DFT results

r2SCAN run on low-density amorphous structure of InGaZnO4 at 4.75 grams per cubic centimetre, O atom (bonded to 1 In, 1 Ga and 1 Zn; 4.00 Å from the defect) at interstitial H (charge +1; as a hydroxyl; nearest metals Zn at 2.3 Å, Zn at 2.4 Å, In at 2.6 Å, Zn at 2.7 Å and Ga at 2.9 Å) (remark: not checked against measurements; a learned potential made the glass; without the cell's charged background, about 0.2 eV higher per unit of positive charge; with the core hole its sign may differ) finished: initial-state O 1s binding-energy shift (relative to its element's mean in the defect-free film) = -0.02 eV, initial-state O 1s binding-energy shift (relative to the same atom without the defect) = 0.23 eV
r2SCAN run on amorphous indium gallium zinc oxide with an atomic ratio of In:Ga:Zn = 4:1:1, O atom (neighbours Ga at 1.88 Å (which has 4 O), In at 2.10 Å (5 O), In at 2.11 Å (4 O); 2.62 Å from the defect) at an O vacancy (charge 0; the missing O was bonded to 4 In; nearest metals In at 1.7 Å, In at 1.9 Å, In at 2.4 Å, In at 2.7 Å and In at 3.5 Å) (remark: not checked against measurements; a learned potential made the glass; with the core hole its sign may differ) finished: initial-state O 1s binding-energy shift (relative to its element's mean in the defect-free film) = 0.61 eV, initial-state O 1s binding-energy shift (relative to the same atom without the defect) = 0.65 eV